Computed values

crystal  space group  case  method  remark  result
vanadium(IV) carbide  #225  on the lattice of TiC  WC  -  electronic density of states near the Fermi level (within about 0.2 eV) 0.660 states/eV per atom; mean magnitude of the group velocity on the Fermi surface 4.157 10⁵ m/s
Ge4SiC3  #156  -  PBE  doubtful  electronic density of states near the Fermi level (within about 0.2 eV) 0.235 states/eV per atom
tantalum(IV) telluride  -  2D sheet, on the lattice of PtTe2  PBEsol  -  electronic density of states near the Fermi level (within about 0.2 eV) 0.796 states/eV per atom
CuW2O6  #225  -  PBEsol  -  electronic density of states near the Fermi level (within about 0.2 eV) 0.164 states/eV per atom